{"compound": "orthorhombic Hg3STe3Zn", "space_group": "Amm2, no. 38", "method": "r2SCAN+SOC", "E_f [eV per atom]": -0.28}
{"compound": "LuTaAs2", "space_group": "P63/mmc", "method": "DFT (r2SCAN)", "E_f [eV per atom]": -0.97}
{"compound": "Hf3As4", "space_group": "I-43d", "method": "DFT (r2SCAN)", "E_f [eV per atom]": -0.91}
{"compound": "monoclinic CuScSe3Zn", "space_group": "Cm, no. 8", "method": "PET-OMat-S+D3(BJ) (machine-learned potential)", "E_f [eV per atom]": -0.80}
{"compound": "NbV2In3", "space_group": "C2/m", "method": "hybrid DFT (HSE06)", "E_f [eV per atom]": 0.09}
{"compound": "RbKTe5", "space_group": "Cm", "method": "DFT (PBEsol)", "E_f [eV per atom]": -0.51}
{"compound": "tetragonal Ca2YZn", "space_group": "P4mm, no. 99", "method": "PET-OMAD-S (machine-learned potential)", "E_f [eV per atom]": -0.12}
{"compound": "monoclinic Cu2S3SiTeZn", "space_group": "Cm, no. 8", "method": "hybrid DFT (HSE06)", "E_f [eV per atom]": -0.56}
{"compound": "monoclinic Au2GeMg2Si3Sr2", "space_group": "C2, no. 5", "method": "rev-vdW-DF2", "remark": "doubtful: it includes the strain energy of another functional's geometry", "E_f [eV per atom]": -0.52}
{"compound": "tetragonal NbSi2TiY2", "space_group": "P-4m2, no. 115", "method": "optB88-vdW", "E_f [eV per atom]": -0.66}
{"compound": "Sr2PbO4-type Cd2O4Sn", "method": "DFT (r2SCAN)", "E_f [eV per atom]": -1.55}
{"compound": "tetragonal CaS2", "space_group": "I4/mcm, no. 140", "method": "PET-OMat-S (machine-learned potential)", "E_f [eV per atom]": -1.36}
{"compound": "tetragonal BeMgTe4Zn2", "space_group": "P-42m, no. 111", "method": "DFT (LDA)", "E_f [eV per atom]": -0.46}
{"compound": "orthorhombic AgAuPdZr", "space_group": "Pmmm, no. 47", "method": "r2SCAN+SOC", "E_f [eV per atom]": -0.31}
{"compound": "MgSiAs2", "space_group": "Cm", "method": "DFT (LDA)", "E_f [eV per atom]": -0.25}
{"compound": "monoclinic Hf3Se6Te2Zr", "space_group": "P2/m, no. 10", "method": "DFT (r2SCAN)", "remark": "doubtful: it includes the strain energy of another functional's geometry", "E_f [eV per atom]": -1.42}